{"compound": "CrAmO3", "space_group": "Pnma", "method": "r2SCAN+U", "electron effective mass mn* (density of states) [mₑ]": 5.7, "NC (300 K) [per cm³]": 3.5e+20, "energy offset of the next same-spin conduction band [eV]": 0.00, "energy distance to the bottom of the conduction band of opposite spin [eV]": 1.52, "effective mass of holes [mₑ]": 3.4, "DOS effective mass m*_DOS (holes) [mₑ]": 2.7}